First-principles data

Within r2SCAN meta-GGA, a sheet of BAs [P63/mmc] (thickness of 2 layers) is found to have an electron affinity of 4.7 eV.

AlGaPSb(11-20) surface [P3m1] (8.2 Å slab) was studied in LAK, where its electron affinity equals 3.7 eV.